Simulation summary

HSE06 run on Co2CuAl3 (No. 123), +1.5% biaxial strain in the (100) plane finished: calculated band gap = 0.00 eV
HSE06 run on SrTiV2O8 (No. 164), +1.2% biaxial strain in the (11-20) plane finished: strain perpendicular to the (11-20) plane = -0.877 %
r²SCAN+rVV10+SOC run on NbCu6Al5 (No. 65) finished: formation enthalpy = -0.16 eV per atom
HSE06 run on SnAg3Au3In5 (P3m1) (remark: doubtful) finished: electronic density of states near the Fermi level (within about 0.4 eV) = 0.371 states/eV per atom